FeRuBaSe6 (P312, trigonal)
functional: LDA
density of electronic states g(E) within roughly 0.2 eV on either side of the Fermi level: 0.636 states/eV per atom
spin polarization ratio near the Fermi energy: 9.22 %
highest spin moment of any atom: 1.426 Bohr magnetons

InGaSe2 (R-3m)
functional: PET-OMAD-S (machine-learned potential)
lowest zone-center optical phonon frequency (negative if imaginary): 84.93 cm-1

GeBi4Te7 (P-3m1, trigonal), -3% (0001) biaxial strain
functional: LDA
V/N: 31 Å^3/atom

cesium lead iodide (I4/mcm, tetragonal)
functional: HSE06
calculated smallest valence-to-conduction band gap at the same k-point: 2.070 eV

Ni2ZnCa2 (Immm, orthorhombic), +1.6% (100) biaxial strain
functional: HSE06
density of electronic states g(E) within roughly 0.2 eV on either side of the Fermi level: 0.372 states/eV per atom
E_strain: 2.246 meV atom⁻¹
mean in-plane stress σ∥ (positive = tensile): 1.173 GPa

Cr2V (Fd-3m, cubic)
functional: HSE06
density of electronic states g(E) within roughly 0.4 eV on either side of the Fermi level: 0.761 states/eV per atom
max. Γ phonon freq. (computed cell): 473.6 cm-1

Ni5Mo (Cmmm, orthorhombic)
functional: r2SCAN-L
calculated bandgap energy: 0.0 eV

AuCuSb2Se4 (I-4)
functional: r2SCAN
hole effective mass mh* harmonically averaged over directions: 0.598 mₑ